Calculated properties

Formula	Symmetry	Method	Result
BaLa$_{2}$NiO$_{5}$	Immm	r2SCAN+U	average Bader volume of Ba 24.6 Å³; average Bader volume of La 18.2 Å³; average Bader volume of Ni 9.0 Å³; average Bader volume of O 13.8 Å³
K$_{3}$SbTe$_{3}$	P2$_{1}$3	r2SCAN+rVV10	average Bader volume of K 23.1 Å³; average Bader volume of Sb 36.4 Å³; average Bader volume of Te 55.9 Å³
Na2NbReO6	P21/c	r²SCAN	average Bader volume of Na 8.1 Å³; average Bader volume of Nb 9.2 Å³; average Bader volume of Re 9.8 Å³; average Bader volume of O 13.3 Å³
Sr2Pd4InAs3	P-4m2	r²SCAN	average Bader volume of Sr 18.4 Å³; average Bader volume of Pd 20.9 Å³; average Bader volume of In 20.2 Å³; average Bader volume of As 21.7 Å³
Sr2Ir3PdGe4	P-4m2	r²SCAN	average Bader volume of Sr 17.1 Å³; average Bader volume of Ir 24.1 Å³; average Bader volume of Pd 19.4 Å³; average Bader volume of Ge 16.2 Å³
Mg4IrIn3	P4/mmm	r²SCAN	average Bader volume of Mg 7.1 Å³; average Bader volume of Ir 31.4 Å³; average Bader volume of In 34.9 Å³
BaMnIrO$_{6}$	P312	r2SCAN+U	average Bader volume of Ba 25.7 Å³; average Bader volume of Mn 6.7 Å³; average Bader volume of Ir 10.9 Å³; average Bader volume of O 14.4 Å³
PuH2CP2O6	C2/m	r2SCAN+U	average Bader volume of Pu 15.6 Å³; average Bader volume of H 5.5 Å³; average Bader volume of C 12.9 Å³; average Bader volume of P 3.4 Å³; average Bader volume of O 15.4 Å³
C$_{15}$H$_{13}$BrO$_{4}$	P-1	r2SCAN+rVV10	average Bader volume of C 8.9 Å³; average Bader volume of H 6.2 Å³; average Bader volume of O 15.6 Å³; average Bader volume of Br 34.0 Å³
CaLaPtCu	F-43m	r²SCAN	average Bader volume of Ca 13.7 Å³; average Bader volume of La 22.1 Å³; average Bader volume of Pt 32.1 Å³; average Bader volume of Cu 23.3 Å³
EuNpO$_{4}$(OH)·H$_{2}$O	P-1	r²SCAN	average Bader volume of Eu 15.2 Å³; average Bader volume of Np 14.6 Å³; average Bader volume of O 15.2 Å³; average Bader volume of H 1.8 Å³
Rb2KVI6	R-3	r2SCAN+U+rVV10	average Bader volume of Rb 32.2 Å³; average Bader volume of K 21.7 Å³; average Bader volume of V 11.7 Å³; average Bader volume of I 53.7 Å³
RbK2OI	P4/mmm	r2SCAN+rVV10	average Bader volume of Rb 27.8 Å³; average Bader volume of K 22.6 Å³; average Bader volume of O 21.9 Å³; average Bader volume of I 58.0 Å³
KNp$_{2}$Cl$_{8}$	P-1	r2SCAN+U	average Bader volume of K 22.1 Å³; average Bader volume of Np 18.9 Å³; average Bader volume of Cl 28.3 Å³
USnTe	P4/nmm	r2SCAN+rVV10	average Bader volume of U 22.9 Å³; average Bader volume of Sn 28.0 Å³; average Bader volume of Te 34.0 Å³
CoB$_{2}$O$_{4}$	C2/c	r2SCAN+U	average Bader volume of Co 9.0 Å³; average Bader volume of B 1.2 Å³; average Bader volume of O 11.0 Å³
Rb2PdBr2Cl2	Cmmm	r2SCAN+rVV10	average Bader volume of Rb 27.2 Å³; average Bader volume of Pd 23.2 Å³; average Bader volume of Br 38.2 Å³; average Bader volume of Cl 31.3 Å³
TlMnCrSe3	P21/m	r²SCAN	average Bader volume of Tl 31.5 Å³; average Bader volume of Mn 13.1 Å³; average Bader volume of Cr 11.2 Å³; average Bader volume of Se 30.1 Å³
SrRh$_{4}$Sb$_{2}$	P4$_{2}$/mnm	r²SCAN	average Bader volume of Sr 17.6 Å³; average Bader volume of Rh 18.3 Å³; average Bader volume of Sb 21.0 Å³
La3AuGa3	C2/m	r²SCAN	average Bader volume of La 25.2 Å³; average Bader volume of Au 28.3 Å³; average Bader volume of Ga 26.4 Å³
CuGa$_{6}$Sb$_{7}$Te$_{8}$Cl$_{24}$	P-1	r2SCAN+rVV10	average Bader volume of Cu 16.6 Å³; average Bader volume of Ga 10.9 Å³; average Bader volume of Sb 27.1 Å³; average Bader volume of Te 38.3 Å³; average Bader volume of Cl 32.3 Å³
SrHgCd	P-6m2	r²SCAN	average Bader volume of Sr 21.0 Å³; average Bader volume of Hg 35.4 Å³; average Bader volume of Cd 30.6 Å³
Rb$_{2}$GeTe$_{2}$Se	C2/m	r2SCAN+rVV10	average Bader volume of Rb 30.6 Å³; average Bader volume of Ge 18.6 Å³; average Bader volume of Te 55.5 Å³; average Bader volume of Se 40.1 Å³
MgNbIrCu	F-43m	r²SCAN	average Bader volume of Mg 5.0 Å³; average Bader volume of Nb 14.1 Å³; average Bader volume of Ir 26.3 Å³; average Bader volume of Cu 15.4 Å³